Calculated properties

According to PBEsol on HSE06 geometries, a Tc atom occupying a Ge lattice site (TcGe) in rutile GeO$_2$ (P4$_2$/mnm, No. 136) (charge 0, spin 3/2, about D2h symmetry, nucleus: Ge with 6 O at 1.88 to 1.90 Å, 3.45 Å from the atom with the most spin, mean of 4 alike) has a ⁷³Ge quadrupolar coupling constant of 14.4 MHz and a site spin magnetisation (Voronoi-cell integration) of 0.005 electrons.
At the r2SCAN on HSE06 geometries level, the Cu-Ge pair ($\mathrm{Cu_{i}}$–$\mathrm{Ge_{Si}}$) in low quartz (SiO$_2$) (charge 0, spin 1/2, about C1 symmetry, nucleus: Ge with 4 O at 1.76 to 2.09 Å and 1 Cu at 2.33 Å, part of the defect, 2.33 Å from the atom with the most spin) (remark: this charge is never the stable one) shows a ⁷³Ge quadrupolar coupling constant of 41.2 MHz and a site spin magnetisation (Voronoi-cell integration) of 0.240 electrons.
According to HSE06 hybrid DFT, the N-Ge pair (NC–GeC) in cubic diamond (C) (charge 0, spin 1/2, about Cs symmetry, nucleus: Ge with 1 N at 1.73 Å and 3 C at 1.77 to 1.79 Å, part of the defect, 2.69 Å from the atom with the most spin) has a ⁷³Ge quadrupolar coupling constant of -52.0 MHz, an EFG asymmetry (V$_{xx}$ − V$_{yy}$)/V$_{zz}$ of 0.04, a site spin magnetisation (Voronoi-cell integration) of 0.001 electrons, an integrated p spin density inside the atomic PAW sphere of -0.003 electrons and a N$_d$↑ − N$_d$↓ in the atom's PAW sphere of 0.001 electrons.
At the r2SCAN on HSE06 geometries level, the Ge-Ca pair (GeY–CaY) in bixbyite Y$_2$O$_3$ (charge +1, spin 1/2, on the Y site with 6 O at a mean 2.28 Å and the Y site with 6 O at a mean 2.28 Å, about C1 symmetry, nucleus: Ge with 4 O at 1.79 to 1.82 Å, part of the defect, 2.93 Å from the atom with the most spin) shows a ⁷³Ge quadrupolar coupling constant of 19.9 MHz and a site spin magnetisation (Voronoi-cell integration) of -0.004 electrons.
According to HSE06 hybrid DFT, the F-Ge pair ($\mathrm{F_{i}}$–$\mathrm{Ge_{Ga}}$) in wurtzite GaN (charge +1, spin 1/2, about C1 symmetry, nucleus: Ge with 4 N at 1.89 to 1.91 Å, part of the defect, 4.11 Å from the atom with the most spin) (remark: this charge is never the stable one) has a ⁷³Ge quadrupolar coupling constant of -12.5 MHz, an EFG asymmetry (V$_{xx}$ − V$_{yy}$)/V$_{zz}$ of 0.08 and a site spin magnetisation (Voronoi-cell integration) of 0.000 electrons.